First-principles data

* O vacancy near the interface between amorphous HfO₂ and monolayer WS₂, HfO₂ on top, distance to interface 2 = 3.0 Å, in a-HfO₂, Hf coordination number 4: TASK (remark: one site in one model; one charge is only metastable; a nearby site is lower; a lower state of another sort isn't counted; a lower structure may be missing; the same calculation in HSE06 missed its lab check) (+2/+1) charge transition level above the VBM of monolayer WS₂ 2.32 eV